* Al7BN8 (space group Cm, #8), hafnium at the aluminum position, ordered alloy, Wyckoff position 4b, coordinated by 4 N at an average distance of 1.90 Å: r2SCAN Bader charge of the Hf atom (defect charge +1) 2.33 e, Bader charge of the Hf atom (defect charge 0) 2.01 e, Bader charge of the Hf atom (defect charge -1) 1.46 e
* reaction cyclo[C(CH2CH3)CH2CH2CHCH]* → EtCpH* + H* on Co(0001), EtCpH: 1-ethylcyclopentadiene: optB88-vdW//rev-vdW-DF2 (remark: the same calculation in rev-vdW-DF2 missed its lab check) activation barrier from the adsorbed reactant 0.38 eV
* gas-phase reaction NH3 + SiH(OSiH3)3 → H2 + Si(NH2)(OSiH3)3, second reactant: a molecular model of a hydride; surface modeled: silica: transition-state theory with Eckart tunneling on PW6B95-D3(BJ)//ωB97X-D3(BJ) (remark: not checked against measurements) log10 of the rate constant in cm³ molecule⁻¹ s⁻¹ (100 °C, high-pressure limit) -33.8, log10 of the rate constant in cm³ molecule⁻¹ s⁻¹ (200 °C, high-pressure limit) -29.6, log10 of the rate constant in cm³ molecule⁻¹ s⁻¹ (300 °C, high-pressure limit) -26.8, log10 of the rate constant in cm³ molecule⁻¹ s⁻¹ (400 °C, high-pressure limit) -24.7
* F transfer from adsorbed SiFI to the Si/Ti-terminated C54-TiSi2(131) surface (unit cell with a < b < c) to give SiI* and F*: rev-vdW-DF2 (remark: this method missed its lab check) activation barrier from the adsorbed reactant 0.12 eV
* bare ruthenium(0001), reaction Ru(tmm)(CO)3 → Ru(tmm)(CO)2* + CO* (Ru(tmm)(CO)3 = tricarbonyl(trimethylenemethane)ruthenium) at a full inhibitor layer of 1,2,4-triazole (bound by triazole → C2H3N3*; 3.8 per nm²), 1.57 nm² supercell: r2SCAN+rVV10 (remark: an unconfirmed saddle; the inhibitors move aside, over an unknown barrier) Bader charge of the reacting C atom at the transition state 0.63 e
* pair of neutral Ca and Sr atoms in vacuum, energetically most favorable electronic state identified: scalar-relativistic r2SCAN energy of the next electron configuration found above the lowest (4 Å apart) 0.47 eV
* SiC (silicon carbide) (space group P63mc, #186), (0001) Shockley partial with b = 1/3⟨1-100⟩ and 30° character, 4H polytype, Burgers vector 1/3⟨1-100⟩, line along ⟨11-20⟩, glide plane (0001), core structure: shuffle set, without the glide set's core column, dipole array with cores 17 Å apart: r2SCAN (remark: the same calculation in HSE06 missed its lab check; the cell has little or no gap, so it may not be converged; bands overlap or are partly filled) highest filled level above the bulk valence band (over both cores, with a bulk gap of 2.61 eV) 0.93 eV, lowest empty level above the bulk valence band (over both cores, with a bulk gap of 2.61 eV) 1.24 eV
* the gas-phase reaction SiMe3(OEt) + NH3 → SiMe3(NH2) + EtOH: transition-state theory on PBE0-D3(BJ) (remark: not checked against measurements; the barrier from the reactants' complex may be much higher) log10 of the rate per molecule in s⁻¹ under 100 Pa of the co-reactant (200 °C) -13.0, log10 of the rate per molecule in s⁻¹ under 100 Pa of the co-reactant (300 °C) -10.4, log10 of the rate per molecule in s⁻¹ under 100 Pa of the co-reactant (400 °C) -8.5
* amorphous InGaZnO4 (cooled at 3 K/ps), Ga atom (bonded to 4 O; 3.00 Å from the defect) at an O vacancy (charge 0; the missing O was bonded to 1 Ga and 2 Zn; nearest metals Ga at 1.4 Å, Zn at 1.8 Å, Zn at 1.9 Å, Ga at 2.9 Å and Ga at 3.0 Å): LAK on r2SCAN geometries (remark: such values missed their lab check; a learned potential made the glass) quadrupole coupling C_Q of ⁷¹Ga 20.4 MHz
* hexagonal Al0.75Sc0.25N (layered, basal planes fixed flat) with 12.5% Be cation-site occupancy and a compensating N-site vacancy fraction of 4.17%, stress-free, Al30Sc12Be6N46 SQS supercell, one configuration: r2SCAN+rVV10 (remark: not checked against measurements) lattice constant a 3.371 Å, lattice constant c 4.218 Å
* clean TiN(100) surface, inhibitor layer of pentanenitrile (bound by BuCN → C5H8N* + ½ H2), 1.78 nm² supercell: r2SCAN+rVV10 (remark: this method missed its lab check on layers' densities and losses) saturation coverage (until sites run out or further molecules gain over 0.5 eV less than the first) 2.8 molecules per nm²
* one Y atom on free-standing monolayer 1H-WS2 with two S vacancies, one in each face and as close as they can be, where it lands, in a periodic sheet of 79 atoms: HSE06+rVV10 on r2SCAN+rVV10 geometries highest filled level relative to the vacuum (on the atom's side) -4.90 eV, lowest empty level relative to the vacuum (on the atom's side) -3.85 eV
* a-HfO2 with an OH site density of 6.7 sites/nm², reaction O-H* + MoO2Cl2 → O-MoO2Cl* + HCl at a full inhibitor layer of trimethoxy(propyl)silane (bound by Si(nPr)(OMe)3 + H* → SiC5H13O2* + CH4O; 2.5 per nm²), less one molecule per cell,, 1.19 nm² supercell, gas pressure 10 Pa: transition-state theory on HSE06-D3(BJ)//r2SCAN+rVV10 (remark: not checked against measurements; one patch of a glass that a learned potential made; the separated products may be too high; with estimated vibrations) Arrhenius activation energy of desorption of the gaseous product (400 °C) 0.37 eV, log10 of the rate constant of desorption of the gaseous product in s⁻¹ (400 °C) 12.9
* CHC(ads) on RhAl(110), mixed Al–Rh termination, surface cell area 1.01 nm²: r2SCAN+rVV10//rev-vdW-DF2 (remark: not checked against measurements; the surface itself rearranges; at best metastable in rev-vdW-DF2) mean formation energy per adsorbate (10.9 per nm², against CH4(g) and H2(g)) 4.56 eV
* amorphous SiOₓ with x = 1.75 (modelled as Si40O70), reaction Si-O + H2O → Si-OH + H-O of one molecule with one Si-O bond, at one 1.62 Å bond picked as typical, with the attacked Si bonded to 4 O, and the leaving O to 2 Si at an angle of 125° to the bond: PBE0-D3(BJ) on r2SCAN+rVV10 geometries (remark: the same calculation in r2SCAN+rVV10 missed its lab check on reaction energies; the glass is a bond-switching model) reaction energy (from the free gas and the empty glass, negative if favourable) 0.66 eV
* adatom of Se on the Se face on free-standing monolayer WSSe (Janus 2H): dielectric-dependent range-separated hybrid r2SCAN (remark: such values missed their lab check) transition level above valence band (0/-1) 2.52 eV, transition level below conduction band (0/-1) 0.24 eV, transition level relative to the vacuum level (0/-1) -3.59 eV
* the gas-phase reaction SiMe3(dmae) → SiMe3 + dmae, dmae: 2-dimethylaminoethoxo: a collision-limit estimate on CCSD(T)//PBE0-D3(BJ) (remark: not checked against measurements) log10 of an upper bound on the high-pressure rate constant in s⁻¹ (200 °C) -34.8, log10 of an upper bound on the high-pressure rate constant in s⁻¹ (300 °C) -25.2, log10 of an upper bound on the high-pressure rate constant in s⁻¹ (400 °C) -18.4
* the reaction SiHI3* → SiI3* + H* on Si-terminated IrSi(011) (axes b < a < c): harmonic transition-state theory on RPBE//rev-vdW-DF2 (remark: the path may rise further; it probably has a faster way to split; only an estimate, as no saddle converged; a reactant or product has no intact minimum; further bonds break past the saddle) log10 of the backward rate constant in s⁻¹ (300 °C, per site at unit coverages) 1.2
* amorphous In-Zn oxide (In:Zn = 5:1), In atom (bonded to 6 O at 2.10 to 2.50 Å), defect-free, quenched sample 1: r2SCAN with semicore states (remark: such values missed their lab check, which had only other elements; a learned potential made the glass) quadrupole coupling C_Q of ¹¹⁵In 146 MHz
* heavily doped GaAs (F-43m) with 3.12% substitution of As by O ([O] = 6.9×10²⁰ cm⁻³), neutral dopants arranged periodically, fixed undoped r2SCAN cell, without spin-orbit interaction: r2SCAN (remark: not checked against measurements; its carriers are neither clearly free nor bound; the conduction band edge is ill-defined) shift on doping of the lowest level into which the conduction band edge splits -0.928 eV, spectral weight of the lowest level into which the conduction band edge splits 40 %, shift on doping of the second-lowest level into which the conduction band edge splits 0.243 eV, spectral weight of the second-lowest level into which the conduction band edge splits 47 %
* fluorinated rutile SnO2(110) slab with 9.3 surface F per nm², reaction Sn* + 4 F* + 4 Hacac(g) → Sn vacancy + Sn(acac)4(g) + 4 HF(g) at a top Sn atom (originally bonded to 5 O and 1 F), 1.29 nm² surface cell: rev-vdW-DF2//r2SCAN+rVV10 (remark: r2SCAN+rVV10 missed its lab check on which materials etch; sensitive to the slab's thickness) overall reaction energy per atom removed 5.28 eV
* beta-Si3N4 (space group P63/m), interstitial Pt, charge 0, atom: Pt with 9 N at 2.37 to 2.92 Å and 5 Si at 2.67 to 3.06 Å, part of the defect: r2SCAN Bader charge of Pt (ground state) -0.19 e
* the gas-phase dissociative electron attachment e⁻ + CHCl2Br → CHClBr + Cl⁻: B2GP-PLYP-D3(BJ)//ωB97X-D3(BJ) (remark: not checked against measurements) thermochemical threshold energy at 0 K -0.43 eV
* alpha-Al2O3 (space group R-3c), Li on Al's site, in its lowest form at each charge: HSE06 (remark: the supercell may bias an open shell's anisotropy; not checked against measurements) transition level above the valence band top at a hydrostatic volume change of -1.5% (0/-1) 1.197 eV, transition level above the valence band top at a hydrostatic volume change of +1.5% (0/-1) 1.186 eV, transition level above the valence band top at -2% biaxial strain in the (001) plane (0/-1) 1.035 eV, transition level above the valence band top at +2% biaxial strain in the (001) plane (0/-1) 1.135 eV, transition level above the valence band top at -1% strain under uniaxial stress along [100] in the most favourable orientation (0/-1) 1.199 eV, transition level above the valence band top at +1% strain under uniaxial stress along [100] in the most favourable orientation (0/-1) 1.210 eV
* Cu substituting for Al at the Σ3 (111)[1-10] symmetric tilt grain boundary in CsCl-type NiAl, 7.04 solute atoms per nm²: r2SCAN + Landauer transport (remark: this method missed its lab check on pure metals' clean boundaries; the solute hardly binds there; the solute's site lies off the boundary plane; may not be converged) specific resistance added to the clean boundary's 0.33 fΩ m², specific resistance 1.03 fΩ m², mean electron reflection probability 52.7 %, Landauer conductance per area 0.5116 ×10¹⁵ S/m²
* In–P bond cleavage in InCl2(H2O)-PH2 (a cluster model of InP) by HF in aqueous solution, 3 added explicit waters, c(etchant) = 1 mol/L, via initial addition of the new group to the metal: ωB97M-V/C-PCM//B3LYP-D4 (remark: this method missed its lab check; the change with temperature is unreliable; the metal has fewer neighbors than in many solids, so may react far more easily than its film; the metal may hold too few waters; ωB97M-V's barriers on metals are below measured ones) log10 of the Eyring rate per bond in s⁻¹ (80 °C, 1 mol/L of etchant) 1.6
* SiBr4 adsorbed on Si-terminated ZrSi2(021) (axes c < a < b): optB88-vdW//rev-vdW-DF2 (remark: the same calculation in rev-vdW-DF2 missed its lab check on binding energies) harmonic free energy of adsorption at 10 Pa (200 °C) 0.66 eV, harmonic free energy of adsorption at 10 Pa (300 °C) 0.91 eV, harmonic free energy of adsorption at 10 Pa (400 °C) 1.16 eV
* gas-phase ion-pair formation e⁻ + Ir(MeCp)2 → Ir(MeCp)⁺ + MeCp⁻ + e⁻: B2GP-PLYP-D3(BJ)//ωB97X-D3(BJ) (remark: not checked against measurements) thermochemical threshold energy at 0 K 9.45 eV
* a bilayer of WSSe (Se-W-S from the bottom) on WSe2 midway between AbA BcB and AbA CaC stacking, sites lettered from the bottom, anions in capitals, strained to a common lattice: optB86b-vdW (remark: not checked against measurements) electrostatic potential step (vacuum above minus below) -715.0 mV
* single Ru atom on suspended 1H-MoS2 monolayer with a 21.8° 5-7 tilt grain boundary having S-S bonds: HSE06+rVV10 on r2SCAN+rVV10 geometries (remark: not checked against measurements; assumes that the spin changes freely; leaving the opening costs more) barrier to pass through the sheet from its deepest site 1.75 eV
* CHCHCCHC* + O* -> CCHCCHC* + OH* on Ni (111): rev-vdW-DF2 (remark: this method missed its lab check) activation barrier from the separately adsorbed reactants 1.55 eV
* the gas-phase reaction Ti(OMe)3(OiPr) → Ti(OH)(OMe)3 + propene: transition-state theory on ωB97M-V//PBE0-D3(BJ) (remark: not checked against measurements) log10 of the high-pressure rate constant in s⁻¹ (200 °C) -14.1, log10 of the high-pressure rate constant in s⁻¹ (300 °C) -9.3, log10 of the high-pressure rate constant in s⁻¹ (400 °C) -5.9